DFT results

rhombohedral Bi2Se3 (R-3m), K on Bi's site / r2SCAN+rVV10 / net atomic charge of K from Bader analysis, defect charge state 0 0.79 e / net atomic charge of K from Bader analysis, defect charge state -2 0.76 e
triclinic Ge4SeS3 (P-1), point defect K_Ge, chemically ordered alloy, 2i site, 3 S neighbors, mean bond length 2.44 Å / r2SCAN+rVV10 / net atomic charge of K from Bader analysis, defect charge state -1 0.77 e
InAl3As4 (P-43m), K on In's site, an ordered alloy / DFT (r2SCAN) / net atomic charge of K from Bader analysis, defect charge state 0 0.73 e / net atomic charge of K from Bader analysis, defect charge state -2 0.71 e
Ga3AlP4 (P-43m), interstitial K, an ordered alloy / DFT (r2SCAN) (remark: this charge state isn't settled) / net atomic charge of K from Bader analysis, defect charge state -1 0.71 e
orthorhombic tritantalum pentanitride (Cmcm), point defect K_i / DFT (r2SCAN) / net atomic charge of K from Bader analysis, defect charge state +1 0.70 e